Simulation summary

crystal & symmetry & method & result \\
\hline
ClF$_{2}$GeRb & P2$_{1}$/m, No. 11 & r2SCAN+rVV10 & mean Bader charge (Rb) 0.90 e; mean Bader charge (Ge) 1.35 e; mean Bader charge (Cl) -0.70 e; mean Bader charge (F) -0.78 e \\
NiS$_{6}$Ti$_{3}$ & P-31c, No. 163 & DFT-r2SCAN & mean spins with what they induce (Ni) 0.73 μB \\